First-principles data

CuTiO2 [Imma] was studied in r²SCAN+U, where its V/N equals 12 Å3/atom. CoSnNbO6 [P321] was studied in r²SCAN+U+rVV10, where its V/N equals 11 Å3/atom. Within r²SCAN+rVV10, CoGeMoSe6 [P1] is found to have a V/N of 23 Å3/atom. Cd3Be2O5 [Cmcm] was studied in r²SCAN, where its V/N equals 12 Å3/atom.